DFT results

At the DFT-r2SCAN level, substitutional Y on the Ni site in amorphous Ni50Zr50 (mean over sites) (remark: not checked against measurements; a learned potential made the glass; only 1 site gave a value; sites were chosen for an easy hop of the host's atom) shows an E_b(solute–V_Ni), neighbouring pair, positive for attraction of 0.20 eV and a migration energy for exchange with a neighbouring Ni vacancy of 0.17 eV.

At the DFT-r2SCAN level, substitutional Sb on the Ni site in amorphous Ni50Zr50 (mean over sites) (remark: not checked against measurements; a learned potential made the glass; only 1 site gave a value; sites were chosen for an easy hop of the host's atom) shows an E_b(solute–V_Ni), neighbouring pair, positive for attraction of 0.03 eV and a migration energy for exchange with a neighbouring Ni vacancy of 0.60 eV.